Calculated properties

Pd$_{3}$Pt$_{5}$Se$_{8}$ (P1)
functional: DFT (PBEsol)
formation energy referenced to the P42/m phases of PdSe and PtSe: -3.260 meV per atom